adsorbed Nb monomer at a type-B step (triangular microfacet) on Pt(111); transition-state theory on PBEsol (remark: the same calculation in r2SCAN+rVV10 missed its lab check on barriers; the adatom is metastable, as it's lower once it enters or rearranges the surface); per-path rate constant for adatom hopping on the terrace at 25 °C 1.3e+09 s⁻¹; per-path rate constant for adatom hopping on the terrace at 100 °C 6.6e+09 s⁻¹; per-path rate constant for adatom hopping on the terrace at 250 °C 4.2e+10 s⁻¹; per-path rate constant for adatom hopping on the terrace at 400 °C 1.2e+11 s⁻¹
GaN (gallium mononitride), point defect Moᵢ, charge +2, spin 1, about Cs symmetry, nucleus: N with 4 Ga at 1.99 to 2.06 Å and 1 Mo at 2.25 Å, 2.25 Å from the atom with the most spin, mean of 2 alike; hybrid DFT (HSE06); p-orbital spin population in the atom's PAW sphere 0.029 electrons
reaction Rh(cod)(Cp)* + O* → Rh(cyclo[CCH2CH2CHCHCH2CH2CH])(Cp)* + OH* on Rh(211) precovered with 7.9 O per nm², 1.78 nm² cell, cod: 1,5-cyclooctadiene; optB88-vdW//rev-vdW-DF2 (remark: the same calculation in rev-vdW-DF2 missed its lab check on clean surfaces' barriers; the surface itself rearranges; the layer rearranges into a higher form than its reference, and a lower one may exist; an adsorbate's ring lies on the surface, and has nearly left its metal; the barrier may be too high, as the path starts above the reactants' lowest state); ΔE‡ from the separately adsorbed reactants 1.23 eV
beta-Ga2O3 (space group C2/m), C on O's site next to Zn on Ga's site, charge 0, at a 3-fold site of O and a 4-fold site of Ga, C1 symmetry, atom: the defect's C, with 1 O, 2 Ga and 1 Zn as neighbours; DFT (r2SCAN); on-site force constant along the stiffest axis (all other atoms fixed) 23.5 eV/Å²; on-site IFC (intermediate axis, other atoms fixed) 22.2 eV/Å²; on-site force constant along the softest direction (all other atoms fixed) 12.6 eV/Å²
amorphous In-Ga oxide (In:Ga = 1:5), Ga atom (bonded to 5 O at 1.89 to 1.98 Å), defect-free, quenched sample 7; r2SCAN with semicore states (remark: such values missed their lab check; a learned potential made the glass); NQCC C_Q for Ga-71 -18.2 MHz
WC (tungsten monocarbide) (space group P6̄m2), WC-type structure, in shear on (10-10) along [0001], other stresses relaxed; RPBE; true shear stress τ at γ = 14.9% 31.1 GPa; true shear stress τ at γ = 16.2% 30.6 GPa; true shear stress τ at γ = 17.5% 29.8 GPa
In-Ga-Zn oxide (amorphous, 2:1:2 metal atomic ratio), O atom (bonded to 2 In, 1 Ga and 1 Zn; 2.75 Å from the defect) at an O vacancy holding one H (charge +1; as H on metal; the missing O was bonded to 1 In, 1 Ga and 1 Zn; nearest metals Ga at 1.7 Å, In at 2.3 Å, Zn at 2.4 Å, In at 3.3 Å and Zn at 3.3 Å); LAK on r2SCAN geometries (remark: such values missed their lab check; a learned potential made the glass); NQCC C_Q for ¹⁷O 4.31 MHz
germanium vacancy (V_Ge) in the vicinity of the Ge(001)-Al₂O₃ interface, 7.6 Å into the Ge from interface 1, the upper (001) face of Ge against Al2O3, at a site bonded to 4 Ge, Fermi level at the VBM of Ge, against Ge; hybrid DFT (HSE06) (remark: one site in one model; includes a wider rearrangement of the stack; a nearby site is lower; a lower state of another sort isn't counted; not checked against measurements); defect formation energy in charge state -4 4.43 eV